Calculations on SnC (P63mc) with mBJ yield a calculated widest gap near the Fermi level of 1.539 eV and a calculated gap between filled and empty levels of 1.539 eV. With PET-OMat-S (machine-learned potential), we obtain for Fe4Sb3AsS4 (P1) a bulk modulus of 146 GPa.